{"compound": "La5SbTe4", "space_group": "I4/mmm", "method": "r2SCAN+rVV10", "shortest La–Sb distance [Å]": 3.20, "shortest La–Te distance [Å]": 3.23}
{"compound": "ZrCuGeP", "space_group": "No. 129", "method": "r²SCAN", "shortest Cu–P distance [Å]": 2.41, "nearest-neighbour Ge–Ge distance [Å]": 2.57, "shortest Zr–P distance [Å]": 2.74}
{"compound": "BaMgGa₂", "space_group": "No. 11", "method": "r²SCAN", "nearest-neighbour Ga–Ga distance [Å]": 2.65, "shortest Mg–Ga distance [Å]": 2.75, "shortest Ba–Ga distance [Å]": 3.46}
{"compound": "Sc4AuGa3", "space_group": "P4/mmm", "method": "r²SCAN", "shortest Sc–Ga distance [Å]": 2.89, "shortest Sc–Au distance [Å]": 2.92}
{"compound": "Rb₃Mg₂PuBr₉", "space_group": "No. 164", "method": "r2SCAN+rVV10", "shortest Mg–Br distance [Å]": 2.63, "shortest Pu–Br distance [Å]": 2.91, "shortest Rb–Br distance [Å]": 3.78}
{"compound": "Sc₃Rh₂In₃", "space_group": "No. 189", "method": "r²SCAN", "shortest Sc–Rh distance [Å]": 2.77, "shortest Rh–In distance [Å]": 2.90}
{"compound": "Cs₂Tl₂ZnF₆", "space_group": "No. 12", "method": "r²SCAN", "shortest Zn–F distance [Å]": 2.01, "shortest Tl–F distance [Å]": 2.49, "shortest Cs–F distance [Å]": 2.88}
{"compound": "HfRh4Zn2In", "space_group": "P4/mmm", "method": "r²SCAN", "shortest Hf–Rh distance [Å]": 2.69, "shortest Rh–In distance [Å]": 2.69, "shortest Rh–Zn distance [Å]": 2.69}
{"compound": "Hf₂Ti₃Cu₂", "space_group": "No. 160", "method": "r²SCAN", "shortest Ti–Cu distance [Å]": 2.51, "shortest Hf–Cu distance [Å]": 2.73}
{"compound": "Ca₂PdAu", "space_group": "No. 123", "method": "r²SCAN", "shortest Ca–Pd distance [Å]": 3.05, "shortest Ca–Au distance [Å]": 3.11}
{"compound": "Cs₂PbBr₆", "space_group": "No. 225", "method": "r2SCAN+rVV10", "shortest Pb–Br distance [Å]": 2.71, "shortest Cs–Br distance [Å]": 3.84}
{"compound": "Ta₄Ni₃Te₁₆", "space_group": "No. 12", "method": "r2SCAN+rVV10", "shortest Ni–Te distance [Å]": 2.54, "shortest Ta–Te distance [Å]": 2.66}
{"compound": "CaBi4Cu3O12", "space_group": "Im-3", "method": "r²SCAN", "shortest Cu–O distance [Å]": 1.95, "shortest Bi–O distance [Å]": 2.22, "shortest Ca–O distance [Å]": 2.86}
{"compound": "C₁₆H₁₉NO₂", "space_group": "No. 5", "method": "r2SCAN+rVV10", "shortest H–N distance [Å]": 1.04, "shortest C–H distance [Å]": 1.08, "shortest C–O distance [Å]": 1.25, "nearest-neighbour C–C distance [Å]": 1.39}
{"compound": "Y3Ru2Pd", "space_group": "P4/mmm", "method": "r²SCAN", "shortest Y–Ru distance [Å]": 2.91, "shortest Y–Pd distance [Å]": 3.02}
{"compound": "Ba₃Sr₃Ag₂Au", "space_group": "No. 189", "method": "r²SCAN", "shortest Sr–Au distance [Å]": 3.38, "shortest Sr–Ag distance [Å]": 3.43, "shortest Ba–Au distance [Å]": 3.61}
{"compound": "BaHgSbH", "space_group": "No. 156", "method": "r2SCAN+rVV10", "shortest Hg–H distance [Å]": 1.90, "shortest Ba–H distance [Å]": 2.76, "shortest Hg–Sb distance [Å]": 2.83}
{"compound": "C₁₄H₁₅BrN₂O₂", "space_group": "No. 5", "method": "r2SCAN+rVV10", "shortest H–N distance [Å]": 1.03, "shortest C–H distance [Å]": 1.08, "shortest C–O distance [Å]": 1.22, "nearest-neighbour C–C distance [Å]": 1.35, "shortest C–N distance [Å]": 1.35, "shortest C–Br distance [Å]": 1.88}
{"compound": "Sr₂Au₃In₄Sn", "space_group": "No. 115", "method": "r²SCAN", "shortest Au–In distance [Å]": 2.69, "shortest In–Sn distance [Å]": 2.88, "shortest Sr–In distance [Å]": 3.55}
{"compound": "Y₂CoZn", "space_group": "No. 38", "method": "r²SCAN", "shortest Co–Zn distance [Å]": 2.61, "shortest Y–Zn distance [Å]": 2.90, "shortest Y–Co distance [Å]": 2.92}
{"compound": "Hf₄AuC₂S", "space_group": "No. 187", "method": "r²SCAN", "shortest Hf–C distance [Å]": 2.28, "shortest Hf–S distance [Å]": 2.64, "shortest Hf–Au distance [Å]": 2.94}
{"compound": "Ca3Mg2In4", "space_group": "C2/m", "method": "r²SCAN", "shortest Mg–In distance [Å]": 2.90, "shortest Ca–In distance [Å]": 3.23}
{"compound": "C₁₇H₁₈Br₂N₂O", "space_group": "No. 15", "method": "r2SCAN+rVV10", "shortest C–H distance [Å]": 1.08, "shortest C–O distance [Å]": 1.24, "nearest-neighbour C–C distance [Å]": 1.38, "shortest C–N distance [Å]": 1.38, "shortest C–Br distance [Å]": 1.91}
{"compound": "Ti₂PdCu", "space_group": "No. 47", "method": "r²SCAN", "nearest-neighbour Ti–Ti distance [Å]": 2.63, "shortest Ti–Cu distance [Å]": 2.72, "shortest Pd–Cu distance [Å]": 2.75}
{"compound": "YPd₉Au₂", "space_group": "No. 123", "method": "r²SCAN", "shortest Pd–Au distance [Å]": 2.79, "nearest-neighbour Pd–Pd distance [Å]": 2.80, "shortest Y–Pd distance [Å]": 2.84}
{"compound": "Hf₃Fe₂Pd₂As₄", "space_group": "No. 6", "method": "r²SCAN", "shortest Fe–As distance [Å]": 2.44, "nearest-neighbour Fe–Fe distance [Å]": 2.46, "shortest Pd–As distance [Å]": 2.48, "shortest Hf–As distance [Å]": 2.59}
{"compound": "Sr₂Pt₃Al₈", "space_group": "No. 137", "method": "r²SCAN", "shortest Pt–Al distance [Å]": 2.53, "shortest Sr–Al distance [Å]": 3.14}
{"compound": "Pd₁₂CuGa₃", "space_group": "No. 123", "method": "r²SCAN", "shortest Pd–Cu distance [Å]": 2.71, "shortest Pd–Ga distance [Å]": 2.71, "nearest-neighbour Pd–Pd distance [Å]": 2.71}
{"compound": "Y₂RuAuGa₄", "space_group": "No. 38", "method": "r²SCAN", "nearest-neighbour Ga–Ga distance [Å]": 2.57, "shortest Ru–Ga distance [Å]": 2.60, "shortest Au–Ga distance [Å]": 2.66, "shortest Y–Ru distance [Å]": 2.93, "shortest Y–Au distance [Å]": 2.97}
{"compound": "NaTlNpF₆", "space_group": "No. 163", "method": "r²SCAN", "shortest Np–F distance [Å]": 2.17, "shortest Na–F distance [Å]": 2.31, "shortest Tl–F distance [Å]": 2.80}
{"compound": "ZrGe₂F₈", "space_group": "No. 12", "method": "r2SCAN+rVV10", "shortest Ge–F distance [Å]": 1.83, "shortest Zr–F distance [Å]": 2.01}
{"compound": "YMnIrGe₂", "space_group": "No. 119", "method": "r²SCAN", "nearest-neighbour Ge–Ge distance [Å]": 2.47, "shortest Ir–Ge distance [Å]": 2.49, "shortest Mn–Ge distance [Å]": 2.49, "shortest Y–Ge distance [Å]": 3.10}